Calculated properties

[r²SCAN] BeTiO3 in Pmc21: maximum electromechanical coupling coefficient k_t² = 2.6 %, largest d_33 over all crystal orientations = 4.1 pC/N, largest e_33 over all crystal orientations = 0.55 C/m2, largest thin-film transverse piezoelectric coefficient e31,f = 0.27 C/m2, maximum longitudinal piezoelectric voltage coefficient = 58.1 mV m/N, maximum energy harvesting figure of merit e31,f²/ε = 1.1 GPa
[r²SCAN] rhombohedral HoAl₃(BO₃)₄ in R32, no. 155: maximum electromechanical coupling coefficient k_t² = 2.3 %, largest d_33 over all crystal orientations = 5.5 pC/N, largest e_33 over all crystal orientations = 0.93 C/m2, largest thin-film transverse piezoelectric coefficient e31,f = 1.52 C/m2, maximum longitudinal piezoelectric voltage coefficient = 55.5 mV m/N, maximum energy harvesting figure of merit e31,f²/ε = 26.5 GPa
[r2SCAN+rVV10] rhombohedral Na₂S in R3m, no. 160: maximum electromechanical coupling coefficient k_t² = 19.5 %, largest d_33 over all crystal orientations = 24.8 pC/N, largest e_33 over all crystal orientations = 0.85 C/m2, maximum longitudinal piezoelectric voltage coefficient = 235.8 mV m/N, hydrostatic piezoelectric coefficient d_h = 22.5 pC/N, maximum shear-mode piezoelectric charge coefficient = 18.5 pC/N
[r²SCAN] KPbF3 in R3c: maximum electromechanical coupling coefficient k_t² = 17.5 %, largest d_33 over all crystal orientations = 55.6 pC/N, largest e_33 over all crystal orientations = 1.01 C/m2, largest thin-film transverse piezoelectric coefficient e31,f = 1.13 C/m2, maximum longitudinal piezoelectric voltage coefficient = 295.4 mV m/N, maximum energy harvesting figure of merit e31,f²/ε = 9.9 GPa
[r²SCAN] monoclinic RbNaSiO₃ in P2₁, no. 4: maximum electromechanical coupling coefficient k_t² = 3.1 %, largest e_33 over all crystal orientations = 0.37 C/m2, largest thin-film transverse piezoelectric coefficient e31,f = 0.75 C/m2, hydrostatic piezoelectric coefficient d_h = 0.2 pC/N, minimum principal converse piezoelectric coefficient d with the field along the polar axis = -0.7 pC/N
[r²SCAN] monoclinic CsVB₂O₆ in Cc, no. 9: maximum electromechanical coupling coefficient k_t² = 5.7 %, largest d_33 over all crystal orientations = 21.4 pC/N, largest e_33 over all crystal orientations = 0.40 C/m2, largest thin-film transverse piezoelectric coefficient e31,f = 0.38 C/m2, maximum longitudinal piezoelectric voltage coefficient = 433.0 mV m/N, maximum energy harvesting figure of merit e31,f²/ε = 2.7 GPa
[r2SCAN+rVV10] orthorhombic Li₂PO₂N in Cmc2₁, no. 36: maximum electromechanical coupling coefficient k_t² = 5.3 %, largest d_33 over all crystal orientations = 5.2 pC/N, largest e_33 over all crystal orientations = 0.94 C/m2, largest thin-film transverse piezoelectric coefficient e31,f = 0.66 C/m2, maximum longitudinal piezoelectric voltage coefficient = 69.5 mV m/N, maximum energy harvesting figure of merit e31,f²/ε = 6.1 GPa
[r²SCAN] Li3BiBr6 in R3: maximum electromechanical coupling coefficient k_t² = 0.3 %, largest d_33 over all crystal orientations = 3.5 pC/N, largest e_33 over all crystal orientations = 0.14 C/m2, maximum longitudinal piezoelectric voltage coefficient = 28.2 mV m/N, hydrostatic piezoelectric coefficient d_h = 9.2 pC/N, maximum shear-mode piezoelectric charge coefficient = 8.3 pC/N
[r²SCAN] cubic Ca₄Ga₃Al₃O₁₃ in P4̄3n, no. 218: maximum electromechanical coupling coefficient k_t² = 1.2 %, largest d_33 over all crystal orientations = 4.6 pC/N, largest e_33 over all crystal orientations = 0.32 C/m2, largest thin-film transverse piezoelectric coefficient e31,f = 0.33 C/m2, maximum longitudinal piezoelectric voltage coefficient = 75.3 mV m/N, maximum energy harvesting figure of merit e31,f²/ε = 1.9 GPa
[r2SCAN+rVV10] trigonal NaCaLaN₂ in P3m1, no. 156: maximum electromechanical coupling coefficient k_t² = 12.2 %, largest d_33 over all crystal orientations = 54.4 pC/N, largest e_33 over all crystal orientations = 2.38 C/m2, largest thin-film transverse piezoelectric coefficient e31,f = 3.59 C/m2, maximum longitudinal piezoelectric voltage coefficient = 104.6 mV m/N, maximum energy harvesting figure of merit e31,f²/ε = 25.5 GPa
[r²SCAN] triclinic YMg₃Al₅Si₃N₁₂ in P1, no. 1: maximum electromechanical coupling coefficient k_t² = 8.6 %, largest d_33 over all crystal orientations = 7.6 pC/N, largest e_33 over all crystal orientations = 1.75 C/m2, largest thin-film transverse piezoelectric coefficient e31,f = 1.38 C/m2, maximum longitudinal piezoelectric voltage coefficient = 62.9 mV m/N, maximum energy harvesting figure of merit e31,f²/ε = 17.0 GPa
[r²SCAN] Na₄Al₃Ge₃O₁₂Cl sodalite: maximum electromechanical coupling coefficient k_t² = 1.3 %, largest d_33 over all crystal orientations = 3.9 pC/N, largest e_33 over all crystal orientations = 0.24 C/m2, largest thin-film transverse piezoelectric coefficient e31,f = 0.21 C/m2, maximum longitudinal piezoelectric voltage coefficient = 84.5 mV m/N, maximum energy harvesting figure of merit e31,f²/ε = 1.0 GPa
[r²SCAN] orthorhombic Ba₄Ti₃O₁₀ in Fmm2, no. 42: maximum electromechanical coupling coefficient k_t² = 35.5 %, largest d_33 over all crystal orientations = 68.6 pC/N, largest e_33 over all crystal orientations = 4.79 C/m2, largest thin-film transverse piezoelectric coefficient e31,f = 4.79 C/m2, maximum longitudinal piezoelectric voltage coefficient = 102.4 mV m/N, maximum energy harvesting figure of merit e31,f²/ε = 35.4 GPa
[r²SCAN] rhombohedral LiBaIrH₆ in R3m, no. 160: maximum electromechanical coupling coefficient k_t² = 17.1 %, largest e_33 over all crystal orientations = 1.12 C/m2
[r²SCAN] rhombohedral CaMg₂TeO₆ in R3, no. 146: maximum electromechanical coupling coefficient k_t² = 8.8 %, largest d_33 over all crystal orientations = 8.0 pC/N, largest e_33 over all crystal orientations = 1.34 C/m2, largest thin-film transverse piezoelectric coefficient e31,f = 0.47 C/m2, maximum longitudinal piezoelectric voltage coefficient = 72.9 mV m/N, maximum energy harvesting figure of merit e31,f²/ε = 2.6 GPa
[r²SCAN] orthorhombic SeO₂ in Ama2, no. 40: maximum electromechanical coupling coefficient k_t² = 37.0 %, largest d_33 over all crystal orientations = 72.5 pC/N, largest e_33 over all crystal orientations = 1.03 C/m2, largest thin-film transverse piezoelectric coefficient e31,f = 0.81 C/m2, maximum longitudinal piezoelectric voltage coefficient = 791.3 mV m/N, maximum energy harvesting figure of merit e31,f²/ε = 4.2 GPa
[r²SCAN] orthorhombic Li₃NbO₄ in Pmn2₁, no. 31: maximum electromechanical coupling coefficient k_t² = 28.6 %, largest d_33 over all crystal orientations = 43.6 pC/N, largest e_33 over all crystal orientations = 1.30 C/m2, largest thin-film transverse piezoelectric coefficient e31,f = 1.33 C/m2, maximum longitudinal piezoelectric voltage coefficient = 332.7 mV m/N, maximum energy harvesting figure of merit e31,f²/ε = 19.2 GPa
[r2SCAN+rVV10] Li2AlCl5 in P21: maximum electromechanical coupling coefficient k_t² = 7.8 %, largest d_33 over all crystal orientations = 14.7 pC/N, largest e_33 over all crystal orientations = 0.27 C/m2, largest thin-film transverse piezoelectric coefficient e31,f = 0.18 C/m2, maximum longitudinal piezoelectric voltage coefficient = 344.0 mV m/N, maximum energy harvesting figure of merit e31,f²/ε = 0.9 GPa
[r²SCAN] rhombohedral NaMgF₃ in R3c, no. 161: maximum electromechanical coupling coefficient k_t² = 11.4 %, largest d_33 over all crystal orientations = 16.1 pC/N, largest e_33 over all crystal orientations = 1.15 C/m2, largest thin-film transverse piezoelectric coefficient e31,f = 0.79 C/m2, maximum longitudinal piezoelectric voltage coefficient = 134.7 mV m/N, maximum energy harvesting figure of merit e31,f²/ε = 5.6 GPa
[r²SCAN] orthorhombic Na₂BeCl₄ in Pmn2₁, no. 31 (remark: relaxed again to an a axis 11% shorter than its try's): maximum electromechanical coupling coefficient k_t² = 2.1 %, largest d_33 over all crystal orientations = 8.7 pC/N, largest e_33 over all crystal orientations = 0.20 C/m2, largest thin-film transverse piezoelectric coefficient e31,f = 0.16 C/m2, maximum longitudinal piezoelectric voltage coefficient = 171.0 mV m/N, maximum energy harvesting figure of merit e31,f²/ε = 0.5 GPa
[r²SCAN] tetragonal Li₂CaTiO₄ in I4̄2m, no. 121: maximum electromechanical coupling coefficient k_t² = 9.5 %, largest d_33 over all crystal orientations = 27.8 pC/N, largest e_33 over all crystal orientations = 1.10 C/m2, largest thin-film transverse piezoelectric coefficient e31,f = 2.53 C/m2, maximum longitudinal piezoelectric voltage coefficient = 188.6 mV m/N, maximum energy harvesting figure of merit e31,f²/ε = 51.9 GPa
[r2SCAN+rVV10] rhombohedral Na₂BiCuCl₆ in R3, no. 146: maximum electromechanical coupling coefficient k_t² = 4.2 %, largest d_33 over all crystal orientations = 17.3 pC/N, largest e_33 over all crystal orientations = 0.25 C/m2, maximum longitudinal piezoelectric voltage coefficient = 278.0 mV m/N, hydrostatic piezoelectric coefficient d_h = 5.6 pC/N, maximum shear-mode piezoelectric charge coefficient = 20.8 pC/N
[r²SCAN] hexagonal NaPO₃NH₃ in P6₃, no. 173: maximum electromechanical coupling coefficient k_t² = 9.2 %, largest d_33 over all crystal orientations = 8.8 pC/N, largest e_33 over all crystal orientations = 0.49 C/m2, largest thin-film transverse piezoelectric coefficient e31,f = 0.04 C/m2, maximum longitudinal piezoelectric voltage coefficient = 204.3 mV m/N, maximum energy harvesting figure of merit e31,f²/ε = 0.0 GPa
[r²SCAN] tetragonal LiMgPS₄ in I4̄, no. 82: maximum electromechanical coupling coefficient k_t² = 1.1 %, largest d_33 over all crystal orientations = 7.0 pC/N, largest e_33 over all crystal orientations = 0.18 C/m2, largest thin-film transverse piezoelectric coefficient e31,f = 0.34 C/m2, maximum longitudinal piezoelectric voltage coefficient = 117.1 mV m/N, maximum energy harvesting figure of merit e31,f²/ε = 1.9 GPa